Simulation summary

With MACE-MPA-0 (machine-learned potential), we obtain for Cu3AgCd2Si2O4Te4 in C2 (remark: doubtful: it relaxed to a cell whose proportions differ from the given one's by over 8%) a volume of 25.7 Å^3/atom.

With rev-vdW-DF2, we obtain for GeBiTe<sub>3</sub> in P2<sub>1</sub>/m a volume of 31.1 Å^3/atom.

Calculations on germanium diselenide in Pbcn with DFT (r2SCAN) yield a volume of 24.5 Å^3/atom.

With DFT (PBEsol), we obtain for LaCdGa<sub>2</sub>Al<sub>4</sub> in P4/mmm a single-crystal elastic constant C33 of 136.2 GPa, a single-crystal elastic constant C44 of 53.82 GPa, a Poisson's ratio from the Hill-averaged bulk and shear moduli of 0.281, a longitudinal acoustic velocity (polycrystalline average) of 4.862 km s⁻¹, a polycrystalline transverse sound velocity of 2.683 km s⁻¹ and an elastic Debye temperature θ<sub>D</sub> of 326.9 K.

Calculations on MnFeRhGe in F-43m with HISS (remark: doubtful: the run may have ended in a false, metastable or unconverged electronic or spin state) yield a magnetization M of 1.38 Bohr magnetons per atom.

Calculations on SrCa<sub>2</sub>TeN<sub>4</sub> in Pmn2<sub>1</sub> with vdW-DF2 yield an average electron effective mass of 0.39 mₑ.

Calculations on Nb<sub>6</sub>MnTl in Pm-3 with DFT (r2SCAN) yield a density of 9.661 g/cm3, a mean distance to the closest neighbouring atom of 2.580 Å, an a-axis length of 5.197 Å and a mean distance d<sub>avg</sub> of the 12 nearest atoms from the Tl site of 2.934 Å.

Calculations on ReNi<sub>5</sub>Al in P4/mmm (lattice parameters set to MnNi<sub>5</sub>Al values) with DFT (PBEsol) yield a mean distance to the closest neighbouring atom of 2.408 Å and a mean distance d<sub>avg</sub> of the 12 nearest atoms from the Re site of 2.472 Å.

Calculations on Ge3Si2C in P3m1 (+1.5% uniaxial strain along [0001]) with DFT (PBEsol) yield an average DOS within approximately ±0.4 eV of the Fermi level of 0.173 states/eV per atom, a strain energy of 2.596 meV atom⁻¹ and an axial stress under uniaxial loading (tensile positive) of 3.103 GPa.

Calculations on Ga<sub>5</sub>Al<sub>3</sub>Te<sub>3</sub>Se<sub>5</sub> in P3m1 (under 2 GPa pressure) with GW (G0W0 from r2SCAN) yield a calculated energy band gap of 1.25 eV.

With DFT (r2SCAN), we obtain for Ca<sub>2</sub>TaO<sub>4</sub> in I4/mmm a density of 5.695 g/cm3, a mean distance to the closest neighbouring atom of 2.064 Å, an a-axis length of 3.979 Å, a cell length c of 11.97 Å and a mean distance d<sub>avg</sub> of the 9 nearest atoms from the Ca site of 2.679 Å.

Calculations on TaWCo<sub>6</sub> in Pmm2 (biaxially strained by +2% in the (001) plane) with PET-OMat-S (machine-learned potential) yield a strain energy of 12.15 meV atom⁻¹ and an average in-plane stress (σ<sub>xx</sub> + σ<sub>yy</sub>)/2 (tensile > 0) of 7.966 GPa.

Calculations on ScZrNO<sub>2</sub> in Imma with DFT (PBEsol) yield an imaginary part of the refractive index at 193 nm of 1.194.

With SevenNet-0 (machine-learned potential), we obtain for HfVIr<sub>6</sub> in Fm-3m a lowest ω<sub>opt</sub>(Γ) (< 0 if imaginary) of 41.19 cm^-1.

Calculations on Fe<sub>3</sub>Cu<sub>2</sub> in P-3m1 with DFT (r2SCAN) yield a magnetization M of 1.72 Bohr magnetons per atom.

With DFT (PBEsol), we obtain for FePd<sub>3</sub>B<sub>4</sub> in Pmm2 an E<sub>f</sub> of -0.12 eV atom⁻¹.